Simulation summary

tetragonal NaMgZnAlS4 in I-4, no. 82 by r2SCAN => lattice mismatch strain on InP(001) (best symmetry-preserving match) 0.9 %, MCIA on InP(001) (mismatch ≤ 2%) 35 Å², misfit strain ε on the InP(001) substrate (optimal simple match with symmetry preserved) 0.9 %, ε_misfit on InP(001) (best simple lattice match) 0.9 %